Computed values

| Formula | Space group | Method | Remark | Magnetic moment per atom [μB/atom] |
|---|---|---|---|---|
| trigonal F48Na8Ni8ScTl7 | P312 | HSE06 | the magnetic order is undecided | 0.0 |
| rhombohedral Hg8MgO16Zn7 | R-3m | r²SCANh | - | 0.0 |
| cubic AgNi4Zr | F-43m | r2SCAN | the magnetic order is undecided | 0.0 |
| monoclinic NiPTa2 | P21/m | r2SCAN | - | 0.0 |
| monoclinic Au2C3S3 | C2/m | r2SCAN | - | 0.0 |
| SrV2O6 | Pnma | r2SCAN | - | 0.0 |
| 1T-moly disulfide | - | optB86b-vdW | - | 0.0 |
| monoclinic Ge8Sn3Te12Ti | Cm | r²SCAN+rVV10 | - | 0.0 |
| trigonal CaO6PbTe | P312 | r²SCAN+rVV10 | - | 0.0 |
| BaScO3 | Pm-3m | PBEsol | - | 0.2 |
| tetragonal GeMoSc | I4/mmm | r2SCAN | - | 0.0 |
| rhombohedral Nb3O6Ti | R-3 | HSE06 | - | 0.0 |
| orthorhombic N2OTi6 | Pnnm | r²SCAN+rVV10 | - | 0.0 |
| tetragonal BDyFe | P4/nmm | r²SCAN+rVV10 | 4f moments left out; the magnetic order is undecided | 0.5 |
| half-Heusler LuPtBi | F-43m | r2SCAN | - | 0.0 |
| CrMn6SnN2 | P4/mmm | r2SCAN | - | 0.5 |